Simulation summary

- bare (110) face of InP, surface In atom (bonded to 3 P, and to F of the adsorbate; 0.3 Å below the adsorbate-free surface's top heavy atom) beside the adsorbed product of the step WF6 → WF5* + F*, 0.68 nm⁻² coverage: r²SCAN+rVV10 (remark: the product may have lower forms) shortest In–P bond length 2.51 Å, distance from In to its farthest bonded P neighbor 2.74 Å, d(In–F_ads) 1.97 Å